Compound & Symmetry & Method & Result \\
\hline
YNi$_3$Si & P4mm, no. 99 & r²SCAN & avg. Bader charge (Y) 1.75 e; avg. Bader charge (Ni) -0.60 e; avg. Bader charge (Si) 0.05 e \\
SrSb3Se6 & P21/m & r2SCAN+rVV10 & avg. Bader charge (Sr) 1.49 e; avg. Bader charge (Sb) 1.05 e; avg. Bader charge (Se) -0.77 e \\
C$_{15}$H$_{20}$N$_2$O & Cc, no. 9 & r2SCAN+rVV10 & avg. Bader charge (C) 0.12 e; avg. Bader charge (H) 0.05 e; avg. Bader charge (O) -1.26 e; avg. Bader charge (N) -0.84 e \\
Ta$_2$Mn$_3$Ge & P6$_3$/mmc, no. 194 & r²SCAN & avg. Bader charge (Ta) 0.77 e; avg. Bader charge (Mn) -0.21 e; avg. Bader charge (Ge) -0.89 e \\